Calculations on orthorhombic F11Pb3Ta [Cmcm] with r2SCAN+rVV10 yield a computed least direct gap of 5.44 eV.

Calculations on monoclinic C2F4 [P21/c] with HSE06 yield a computed least direct gap of 6.42 eV.

Calculations on rhombohedral B2LaO6Sc [R-3] with HSE06 yield a computed least direct gap of 6.66 eV.

With HSE06, we obtain for triclinic Mo12O49Rb8Zn8 [P1] a computed least direct gap of 4.79 eV and a computed band gap with spin-orbit coupling of 4.79 eV.

Calculations on monoclinic AsCsS3 [P21] with HSE06 yield a computed least direct gap of 2.87 eV.

With HSE06, we obtain for tetragonal ordered In0.25Al0.75Sb [I-42m] a computed least direct gap of 1.72 eV.

With HSE06, we obtain for Zr2VCo2IrGeBi2 [Imm2] a computed least direct gap of 1.73 eV.

With HSE06, we obtain for Mg3ZnTe4 [I-42m] a computed least direct gap of 3.00 eV and a computed band gap with spin-orbit coupling of 2.71 eV.

With HSE06, we obtain for alpha-Na2S2 a computed least direct gap of 2.84 eV.

With HSE06, we obtain for orthorhombic Al2In4O9 [Cmcm] a computed least direct gap of 3.54 eV and a computed band gap with spin-orbit coupling of 3.30 eV.

Calculations on trigonal As2O7Zn2 [P-3] with HSE06 yield a computed least direct gap of 2.71 eV and a computed band gap with spin-orbit coupling of 2.48 eV.

With HSE06, we obtain for orthorhombic MgWO4·H2O [Pnma] a computed least direct gap of 6.62 eV and a computed band gap with spin-orbit coupling of 6.58 eV.